Calculated properties

We ran MS2 on B2 AuMg (Pm-3m, No. 221) and found that its density of states within about 0.2 eV of the Fermi energy is 0.279 states/eV per atom.
When Cs2SnBrI5 (I4mm, No. 107) is calculated with PBE (remark: doubtful), the directional harmonic mean hole mass ⟨1/mh*⟩⁻¹ is 0.974 mₑ.